Computed values

With DFT-r2SCAN, we obtain for PdF2 [I4/m] a largest atomic moment of 1.36 μB, a magnetisation of 0.00 T and a lead of parallel spins over the best other order of -65 meV per magnetic atom. Calculations on Mg18Mo18N35 [P3m1] (no spin) with DFT-r2SCAN yield a volume of 10 Å³/atom. Calculations on KHf2Ta3N6 [P-6m2] with DFT-r2SCAN yield a bulk modulus of 223 GPa. With DFT-r2SCAN, we obtain for ZrMn6AlSn5 [P-6m2] a calculated band gap of 0.0 eV.